First-principles data

Within PBEsol+DMFT, HfNb₃CN₂ (space group Imm2) is found to have a largest screened d-shell local moment in the paramagnetic phase of 0.105 Bohr magnetons, a highest instantaneous on-site magnetic moment of the d electrons of 1.672 Bohr magnetons and a quasiparticle mass renormalization of 1.086. Within PBEsol+DMFT, FePt5 (space group C2/m) (+1% biaxial strain in the (100) plane) is found to have a largest screened d-shell local moment in the paramagnetic phase of 2.848 Bohr magnetons and a highest instantaneous on-site magnetic moment of the d electrons of 2.995 Bohr magnetons. Mo2AuSe4 (space group Fd-3m) (on the lattice of Cr2AuSe4) was studied in PBEsol+DMFT, where its largest screened d-shell local moment in the paramagnetic phase equals 1.768 Bohr magnetons and its highest instantaneous on-site magnetic moment of the d electrons equals 2.416 Bohr magnetons. Within PBEsol+DMFT, Mn₂Mo₃Pt₂Ni₃ (space group P4/mmm) (under biaxial strain of -1% in the (110) plane) is found to have a largest screened d-shell local moment in the paramagnetic phase of 3.526 Bohr magnetons and a highest instantaneous on-site magnetic moment of the d electrons of 3.690 Bohr magnetons. Within PBEsol+DMFT, Ti₂Zr₂O (space group P4/mmm) (under biaxial strain of -0.8% in the (110) plane) is found to have a largest screened d-shell local moment in the paramagnetic phase of 0.307 Bohr magnetons, a highest instantaneous on-site magnetic moment of the d electrons of 1.674 Bohr magnetons and a quasiparticle mass renormalization of 1.210. Nb₆V₇ (space group R-3m) was studied in PBEsol+DMFT, where its largest screened d-shell local moment in the paramagnetic phase equals 0.191 Bohr magnetons, its highest instantaneous on-site magnetic moment of the d electrons equals 1.899 Bohr magnetons and its quasiparticle mass renormalization equals 1.193. Zr₄MoN₄ (space group I4/m) was studied in PBEsol+DMFT, where its largest screened d-shell local moment in the paramagnetic phase equals 0.123 Bohr magnetons, its highest instantaneous on-site magnetic moment of the d electrons equals 1.728 Bohr magnetons and its quasiparticle mass renormalization equals 1.082. CoNi₅S₈ (space group F-43m) was studied in PBEsol+DMFT, where its largest screened d-shell local moment in the paramagnetic phase equals 0.780 Bohr magnetons, its highest instantaneous on-site magnetic moment of the d electrons equals 2.012 Bohr magnetons and its quasiparticle mass renormalization equals 1.401. Co₃AlCu₃ (space group Imm2) was studied in PBEsol+DMFT, where its largest screened d-shell local moment in the paramagnetic phase equals 0.959 Bohr magnetons, its highest instantaneous on-site magnetic moment of the d electrons equals 1.640 Bohr magnetons and its quasiparticle mass renormalization equals 2.598. Cr₂RhPt (space group Cmmm) (cell parameters taken from V₂RhPt) was studied in PBEsol+DMFT, where its largest screened d-shell local moment in the paramagnetic phase equals 2.364 Bohr magnetons and its highest instantaneous on-site magnetic moment of the d electrons equals 3.022 Bohr magnetons. Y3FeMg5 (space group P-62m) (on the lattice of Y3FeIn5) was studied in PBEsol+DMFT, where its largest screened d-shell local moment in the paramagnetic phase equals 1.780 Bohr magnetons, its highest instantaneous on-site magnetic moment of the d electrons equals 2.220 Bohr magnetons and its quasiparticle mass renormalization equals 2.204. HfNbSnS6 (space group P-31m) was studied in PBEsol+DMFT, where its largest screened d-shell local moment in the paramagnetic phase equals 0.308 Bohr magnetons, its highest instantaneous on-site magnetic moment of the d electrons equals 1.691 Bohr magnetons and its quasiparticle mass renormalization equals 1.180.